Formula	Symmetry	Theory	Bulk modulus [GPa]
C8CaF8N8S8Sn7	Cm, #8	r²SCAN+rVV10	19